DFT results

Within LAK on r²SCAN geometries, an O atom (bonded to 1 Ga and 2 Zn; to 2 Ga and 2 Zn without the defect; 3.41 Å from the defect) at an O vacancy holding two H (charge +2; as one H on metal and a hydroxyl; the missing O was bonded to 1 In, 1 Ga and 2 Zn; nearest metals Ga at 1.8 Å, In at 2.1 Å, Zn at 2.4 Å, Zn at 2.5 Å and In at 3.5 Å) in a-InGaZnO$_4$ (cooling rate 270 K/ps) (remark: such values missed their lab check; a learned potential made the glass) is found to have a C_Q (e²qQ/h) of ¹⁷O of -4.20 MHz.